Task: estimate the HSEsol result for SiO2 (silica) in I-4, #82.
Answer: calculated band gap 7.50 eV
In experiments on SiO2 (phase not stated), the band gap is 9.0 eV (indirect).

Task: estimate the r2SCAN+SOC result for Au2HgPbTe4 in I-42m.
Answer: cell volume per atom 34.0 Å³/atom

Q: What does DFT (r2SCAN) give for CaHfGeO5 in C2/c, #15 ((001) plane strained biaxially by +3%)?
A: The calculated band gap is 4.24 eV.

Task: estimate the DFT (r2SCAN) result for Pb7S2Se2Te3 in R-3m, #166 (remark: doubtful).
Answer: me* 0.16 mₑ

Q: What does PBEsol+DMFT give for TiTa5C3 in R3, #146?
A: The calculated band gap is 0.00 eV.

Q: What does hybrid DFT (HSE06) give for L12 HfPt3 in Pm-3m (-2.25% biaxial strain in the (001) plane) (remark: without LO-TO splitting)?
A: The top zone-centre optical mode is 183 cm-1.

Task: estimate the rVV10 result for ZrSn3Se8 in P2/m, #10.
Answer: K0 34 GPa

Q: What does DFT-PBEsol give for La3Zn3SiGe2 in R32, #155?
A: The electronic density of states near the Fermi level (within about 0.4 eV) is 0.656 states/eV per atom, the isotropic shear modulus μ (Hill approximation) is 59.67 GPa, the Young's modulus (Voigt–Reuss–Hill average) is 143.2 GPa, the highest Γ-point phonon frequency of the simulation cell is 325.1 cm-1, the ΔH_mix relative to LaZnSi (P-6m2) and LaZnGe (P-6m2) is -0.590 meV per atom and the νH is 0.200.

Task: estimate the r2SCAN+D3(BJ) result for VSSe in P63mc.
Answer: magnetic moment per atom 0.34 μB/atom

Task: estimate the DFT (r2SCAN) result for TiNbAlC in P-6m2, #187.
Answer: cell volume per atom 14.1 Å³/atom

Q: What does SevenNet-l3i5 (machine-learned potential) give for Na2ZrO3 in C2/c?
A: The cell volume per atom is 15.5 Å³/atom.

Task: estimate the DFT (r2SCAN) result for MnFeNi10 in C2/m, #12.
Answer: electronic density of states near the Fermi level (within about 0.4 eV) 0.738 states/eV per atom, degree of spin polarisation around EF -60.92 % and largest single-site spin moment (m_max) 3.601 Bohr magnetons